PBEsol gives CdZnSnO4 (Imma) (-4.5% uniaxial strain along [100]) a volume of 12.6 Å³ per atom.

HSE06@PBE predicts that tetragonal Pb2HfZrO6 (P4/mmm, no. 123) (pressure: 16 GPa) has a theoretical smallest direct gap of 3.498 eV.

r2SCAN predicts that Ta3Nb3V2N8 (P3m1) (-3% uniaxial strain along [11-20]) has a density of states within about 0.4 eV of the Fermi level of 0.094 states/eV per atom, an energy relative to the unstrained cell of 17.76 meV/atom and a uniaxial stress, positive in tension of -18.81 GPa.

MACE-MPA-0 (machine-learned potential) predicts that trigonal Ag6ScAl5O12 (P-31m, no. 162) (remark: without LO-TO splitting) has a top optical phonon of 667 cm⁻¹.

SevenNet-l3i5 (machine-learned potential) predicts that Sn2STe (P4/mmm) has a volume of 28.8 Å³ per atom.

PET-OMat-S (machine-learned potential) predicts that hexagonal LaMn2Li3 (P6/mmm, no. 191) has a volume of 20.0 Å³ per atom.

LDA predicts that cubic Sn3SiC4 (P-43m, no. 215) has a lattice constant a of 4.822 Å, a density of 6.402 g/cm³, a mean distance to the nearest neighbour of 2.003 Å, a shortest distance from Sn to its first shell of neighbours of 2.152 Å and a longest distance from Sn to its first shell of neighbours of 2.152 Å.

PBEsol+D3 predicts that trigonal In3GaSe4 (P3m1, no. 156) has a shear modulus (Hill average) of 17.59 GPa, a Young's modulus (Hill average) of 44.90 GPa, an elastic constant C11 of 72.00 GPa, an elastic constant C12 of 26.88 GPa and an elastic constant C13 of 17.76 GPa.

r2SCAN predicts that ZnCdW2O8 (P2) (-0.8% uniaxial strain along [100]) has a longest distance from W to its first shell of neighbours of 2.102 Å and a mean transverse strain of 0.280 %.

r2SCAN gives monoclinic ScIn2GaN4 (C2/m, no. 12) a mean electron mass of 0.15 electron masses.

GW (G0W0 from PBE) gives orthorhombic Zr3TiO8 (Amm2, no. 38) a theoretical smallest direct gap of 4.433 eV.

LDA gives cubic Tl2TeCl6 (Fm-3m, no. 225) (uniaxial [001] strain of +2%) (remark: without LO-TO splitting) a top optical phonon of 309 cm⁻¹.

rSCAN predicts that HfFeSe (F-43m) (+1.2% uniaxial strain along [111]) (remark: doubtful: it includes the strain energy of another functional's geometry) has an energy relative to the unstrained cell of -0.156 meV/atom.

PET-OMAD-S (machine-learned potential) predicts that hexagonal MoRu (P-6m2, no. 187) ((0001)-plane biaxial strain: +2.4%) has an energy relative to the unstrained cell of 22.54 meV/atom and a mean in-plane stress, positive in tension of 10.22 GPa.

LDA predicts that CoAl2O4 spinel (in the CoNi2O4 lattice) has a largest spin moment on one atom of 2.498 μB. As measured, unstrained CoAl2O4 (spinel, Fd-3m) has an ordered moment of 1.9 μB (for Co, collinear, along [001]).

PBE predicts that orthorhombic Pb2BiTaO6 (Amm2, no. 38) ((001)-plane biaxial strain: +2.4%) has a theoretical band gap of 1.90 eV.

PBE predicts that monoclinic Ge5SnN8 (Pm, no. 6) has an energy of formation of 0.05 eV per atom.

PBE gives monoclinic TaMoN2 (C2/m, no. 12) (uniaxial [010] strain of -0.8%) a volume of 10.5 Å³ per atom.

WC gives cubic CuNi2O4 (Fd-3m, no. 227) a largest spin moment on one atom of 0.351 μB.

SevenNet-0+D3(BJ) (machine-learned potential) gives HfGeSi2O8 (Cmm2) a bulk modulus of 252 GPa.

PBE0 predicts that rhombohedral Bi2Se3 has a theoretical smallest direct gap of 1.071 eV. Experimentally, it has a band gap of 0.28 eV (tetradymite type).

PBE gives tetragonal BaCaCd2O4 (P4/mmm, no. 123) a density of states within about 0.2 eV of the Fermi level of 0.092 states/eV per atom.

r2SCAN+D3(BJ)-ATM predicts that rhombohedral CdCl2 (R-3m, no. 166) ((0001)-plane biaxial strain: +2%, cell clamped out of plane) has an energy relative to the unstrained cell of 4.837 meV/atom and a mean in-plane stress, positive in tension of 1.489 GPa.

PBEsol predicts that rhombohedral Cu2O (R-3m, no. 166) (+2.4% strain along [1-100], no Poisson relaxation) (remark: doubtful) has an energy relative to the unstrained cell of 3.172 meV/atom.

PBE gives niccolite (NiAs) (+2.25% strain along [11-20], no Poisson relaxation) a mean distance to the nearest neighbour of 2.470 Å, a shortest distance from As to its first shell of neighbours of 2.470 Å and a longest distance from As to its first shell of neighbours of 2.479 Å.

PET-OMAD-S+D3(BJ) (machine-learned potential) gives hexagonal NaLiS (P63/mmc, no. 194) an energy of formation of -1.31 eV per atom.

PBE gives a nanosheet of ScGe2SbS5 (+1.5% in-plane biaxial strain) an energy relative to the unstrained cell of 3.258 meV/atom and a mean in-plane stress, positive in tension of 2.647 N/m.

PBEsol gives orthorhombic HfO2 (Pca21, no. 29) (uniaxial [010] strain of -1.6%) an energy relative to the unstrained cell of 2.835 meV/atom and a uniaxial stress, positive in tension of -5.122 GPa.

HSE06@PBE gives monoclinic Li2GaAlO4 (C2/m, no. 12) a theoretical band gap of 6.58 eV.

HSE06@PBE predicts that SiGe (Cm) has a theoretical band gap of 1.07 eV. Measurements on Si0.5Ge0.5 (alloy, amorphous) find an optical gap of 1.45 eV (film, hydrogenated a-Si,Ge:H, about 50 at.% Ge, glow discharge, Tauc plot).

PBEsol predicts that TaTiSi2 (Cmmm) (-0.8% biaxial strain in the (010) plane) has a theoretical band gap of 0.00 eV.

vdW-DF-C09 predicts that orthorhombic Re2RuPtSi2 (Pmn21, no. 31) has a density of states within about 0.4 eV of the Fermi level of 0.551 states/eV per atom.